Computed values

crystal & symmetry & system & functional & remark & result \\
\hline
alpha-quartz SiO2 & P3221 & Mg on Si's site next to P on Si's site, charge -1, atom: Mg with 4 O at 1.86 to 1.97 Å, part of the defect & r2SCAN meta-GGA & - & Mg Bader charge q (ground state) 1.67 e \\
amorphous TiN with one Ti atom replaced by Mg & - & averaged over sites & r2SCAN meta-GGA & a learned potential made the glass & Bader charge on the Mg atom 1.70 e; Bader region volume of the Mg atom 5.0 Å3; Mg magnetic moment 0.0 μB; dNN of Mg 2.05 Å \\
pristine MgO(100) & - & surface Mg atom (bonded to 5 O, and to N of the adsorbate; 0.1 Å above the adsorbate-free surface's top heavy atom; one of 2 alike) beside intact adsorbed N2H4, adsorption density 0.71 nm⁻² & r2SCAN on r2SCAN+rVV10 geometries & - & ground-state QTAIM charge of Mg 1.68 e; Bader charge of Mg with the core hole (hole charge included) 2.27 e \\
Ir(111), with a quarter layer of O in fcc hollows (2×2) & - & Mg atom (bonded to 6 C, and to O and Ir of the surface) of intact adsorbed MgCp2, coverage 0.98 per nm² & r2SCAN on r2SCAN+rVV10 geometries & partly dissociated, with a bond stretched by over 18% & ground-state QTAIM charge of Mg 1.65 e; Bader charge of Mg with the core hole (hole charge included) 1.96 e; ΔN_Bader of the adsorbate (core-hole state minus ground state, overestimates charge transfer) 0.72 \\
amorphous InGaZnO4 with 6.9 OH per nm² & - & Mg atom (bonded to 6 C, and to 2 O of the surface) of intact adsorbed MgCp2, coverage 0.86 per nm² & r2SCAN on r2SCAN+rVV10 geometries & one small patch, and a learned potential made the glass; the surface is metastable, as it has a lower form; partly dissociated, with a bond stretched by over 18%; a bond of the surface opens & ground-state QTAIM charge of Mg 1.68 e; Bader charge of Mg with the core hole (hole charge included) 2.15 e; ΔN_Bader of the adsorbate (core-hole state minus ground state, overestimates charge transfer) 0.21 \\
interstitially incorporated Mg in amorphous Ti42Si8N50 & - & seeded in the largest open-volume sites and relaxed, site-averaged & r2SCAN meta-GGA & a learned potential made the glass & Bader charge of Mg at its equilibrium site 1.69 e; atomic volume of Mg at its relaxed site from Bader analysis 5.3 Å3; atomic magnetic moment of Mg at a local energy minimum 0.0 μB; separation of the magnesium atom from its closest neighbor in the relaxed state 2.06 Å \\
interstitially incorporated Mg in amorphous TiO2 & - & +2 charge state, average over supercells & r2SCAN meta-GGA & a learned potential made the glass & Mg Bader charge, transition-state configuration of migration 1.75 e; net spin moment at the migration saddle point 0 μB; distance between Mg and the closest neighboring atom in the activated state of migration 1.87 Å; glass strain energy at the top of the migration barrier 2.67 eV \\
Mg single atom + V_S(top) in free-standing 1T-TiS2 monolayer & - & adatom site after deposition from below & r2SCAN+rVV10 & - & Bader charge on the Mg atom 1.68 e; shortest Mg-S distance 2.32 Å \\
one Mg atom on a free-standing trigonal-prismatic (1H) TaS2 monolayer missing one S atom from its upper face & - & adatom site after deposition from below & rev-vdW-DF2 & - & Bader charge on the Mg atom 1.49 e; local magnetic moment on the Mg atom from Hirshfeld partitioning 0.00 μB; total spin moment M_tot 0 μB; shortest Mg-S distance 2.39 Å \\
one Mg atom on defect-free freestanding single-layer 1H-MoTe2 & - & at its adsorption site & r2SCAN+rVV10 & - & Bader charge on the Mg atom 0.56 e; local magnetic moment on the Mg atom from Hirshfeld partitioning 0.00 μB; total spin moment M_tot 0 μB; shortest Mg-Te distance 3.18 Å \\
interstitial Mg atom in a-SiO2 with an OH:Si ratio of 1:6 & - & total cell charge +2, mean over cells of the lowest-energy site & r2SCAN meta-GGA & the glass is a bond-switching model & Bader charge on the Mg atom 1.79 e; total spin moment M_tot 0 μB \\
interstitially incorporated Mg in amorphous Ta36Si14N50 & - & seeded in the largest open-volume sites and relaxed, site-averaged & r2SCAN meta-GGA & a learned potential made the glass & Bader charge of Mg at its equilibrium site 1.71 e; atomic volume of Mg at its relaxed site from Bader analysis 5.1 Å3; atomic magnetic moment of Mg at a local energy minimum 0.0 μB; separation of the magnesium atom from its closest neighbor in the relaxed state 2.02 Å \\